Calculated properties

DFT (PBEsol) gives Cu$_4$OCl$_2$ [I4/mmm, #139] (at p = 3 GPa) a lattice constant a of 3.743 Å, a c of 13.76 Å, a mass per unit volume of 5.877 g/cm³, a mean nearest-neighbour distance of 2.087 Å, a shortest O–X distance (X in the first shell) of 1.871 Å and a d$_{max}$ from O to its first coordination shell of 1.871 Å.

PET-OMat-S (machine-learned potential) predicts that FeGa$_{13}$ [C2/m, #12] (remark: without LO-TO splitting) has an ω$_{max}$(Γ) of 209 cm-1.